r²SCAN+rVV10 gives a free-standing Hf₀.₅Zr₀.₅O₂ slab (parent phase: antipolar orthorhombic Pbca, orientation: (211), cation layers: 5) (indices defined for lattice constants 10.0, 5.2, 5.1 Å, hafnium and zirconium occupying alternate planes, nothing adsorbed) (remark: not checked against measurements) an avg. bond length (cation layer no. 1 from the higher-vacuum-level surface) of 2.118 Å, an avg. bond length (cation layer no. 2 from the higher-vacuum-level surface) of 2.140 Å, an avg. bond length (cation layer no. 3 from the higher-vacuum-level surface) of 2.141 Å, an avg. bond length (cation layer no. 4 from the higher-vacuum-level surface) of 2.140 Å and an avg. bond length (cation layer no. 5 from the higher-vacuum-level surface) of 2.118 Å.

r²SCAN+rVV10 gives a free-standing (-111) film of 5 cation layers cut from monoclinic (P21/c) HfO2 (with 2 × (O replaced by 2 F) on each face per 44 Å² cell) (remark: not checked against measurements) a mean metal–ligand bond distance ⟨d⟩ in metal layer 1 numbered from the surface and averaged over the two faces of 2.110 Å, a mean metal–ligand bond distance ⟨d⟩ in metal layer 2 numbered from the surface and averaged over the two faces of 2.127 Å and a mean metal–ligand bond distance ⟨d⟩ in metal layer 3 numbered from the surface and averaged over the two faces of 2.126 Å.

r²SCAN+rVV10 predicts that an unsupported (110) nanosheet comprising 8 cationic layers of orthorhombic Pca21-ZrO₂ (polar axis along c, 1 NH₃ adsorbed on each surface per 37 Å² cell) (remark: not checked against measurements) has a mean metal–ligand bond distance ⟨d⟩ in metal layer 1 numbered from the surface and averaged over the two faces of 2.102 Å, a mean metal–ligand bond distance ⟨d⟩ in metal layer 2 numbered from the surface and averaged over the two faces of 2.143 Å, a mean metal–ligand bond distance ⟨d⟩ in metal layer 3 numbered from the surface and averaged over the two faces of 2.143 Å and a mean metal–ligand bond distance ⟨d⟩ in metal layer 4 numbered from the surface and averaged over the two faces of 2.147 Å.